| Crystal | Space group | System | expt. | Functional | Result |
|---|---|---|---|---|---|
| LiGaC4N4 | P-43m | - | - | PET-OMAD-S+D3(BJ) (machine-learned potential) | G$_{VRH}$ 2.06 GPa; VRH-averaged elastic modulus E 6.04 GPa; elastic modulus C$_{11}$ 31.37 GPa; elastic modulus C$_{12}$ 30.09 GPa; elastic modulus C$_{44}$ 4.27 GPa; ν (Hill average) 0.467 |
| trigonal Ba$_2$PbS$_3$ | No. 164 | same cell size and shape as Ba$_2$CaS$_3$ | - | SevenNet-0 (machine-learned potential) | G$_{VRH}$ 21.36 GPa; VRH-averaged elastic modulus E 56.51 GPa; elastic modulus C$_{11}$ 84.51 GPa; elastic modulus C$_{12}$ 38.13 GPa; elastic modulus C$_{13}$ 42.21 GPa; elastic modulus C$_{33}$ 66.47 GPa |
| tetragonal Mo$_4$Ru$_5$Al | No. 123 | - | - | PET-OMat-S (machine-learned potential) | G$_{VRH}$ 103.0 GPa; VRH-averaged elastic modulus E 271.9 GPa; elastic modulus C$_{11}$ 401.2 GPa; elastic modulus C$_{12}$ 131.0 GPa; elastic modulus C$_{13}$ 221.4 GPa; elastic modulus C$_{33}$ 321.5 GPa |
| monoclinic LaNiAl | No. 12 | - | LaNiAl (phase not stated): Debye temperature 228 K (calorimetric, heat capacity) | SevenNet-l3i5 (machine-learned potential) | G$_{VRH}$ 25.37 GPa; VRH-averaged elastic modulus E 66.62 GPa; ν (Hill average) 0.313; isotropic aggregate V$_P$ 3.978 km/s; transverse acoustic velocity v$_T$ in polycrystalline form 2.076 km/s; Debye temperature Θ$_D$ from the average sound velocity 250.2 K |
| Rh2CuAl3 | P4/mmm | - | - | SevenNet-l3i5 (machine-learned potential) | G$_{VRH}$ 26.28 GPa; VRH-averaged elastic modulus E 74.98 GPa; elastic modulus C$_{11}$ 178.5 GPa; elastic modulus C$_{12}$ 176.5 GPa; elastic modulus C$_{13}$ 156.7 GPa; elastic modulus C$_{33}$ 195.3 GPa |
| tetragonal AgTl$_5$ | No. 123 | same cell size and shape as AgIn$_5$ | - | PET-OMAD-S (machine-learned potential) | G$_{VRH}$ 12.01 GPa; VRH-averaged elastic modulus E 34.06 GPa; elastic modulus C$_{11}$ 91.29 GPa; elastic modulus C$_{12}$ 54.51 GPa; elastic modulus C$_{13}$ 64.55 GPa; elastic modulus C$_{33}$ 75.88 GPa |
| cubic ordered Mg$_{0.25}$Zn$_{0.75}$Te | No. 215 | - | - | PET-OMat-S (machine-learned potential) | G$_{VRH}$ 18.13 GPa; VRH-averaged elastic modulus E 47.28 GPa; elastic modulus C$_{11}$ 55.57 GPa; elastic modulus C$_{12}$ 32.54 GPa; elastic modulus C$_{44}$ 24.57 GPa; ν (Hill average) 0.304 |
| trigonal SnGe$_4$Si | No. 156 | - | - | PET-OMAD-S (machine-learned potential) | G$_{VRH}$ 32.21 GPa; VRH-averaged elastic modulus E 82.23 GPa; elastic modulus C$_{11}$ 108.6 GPa; elastic modulus C$_{12}$ 37.98 GPa; elastic modulus C$_{13}$ 34.76 GPa; elastic modulus C$_{33}$ 119.8 GPa |